C2/Si-terminated CoSi2(111) with an O precoverage of 8.1 nm⁻², lateral cell area: 1.12 nm² | rev-vdW-DF2 (remark: the surface itself rearranges; the layer rearranges into a lower form than its reference; an adsorbed state may be short-lived; the layer has a lower arrangement that the search missed; the search may have missed a lower arrangement of the layer; may include a further rebuilding of the surface) | net atoms-in-molecules (AIM) charge of the adsorbate: -1.63 e | work function shift upon adsorption: 0.04 eV | highest harmonic vibrational frequency of the adsorbate: 1811 cm^-1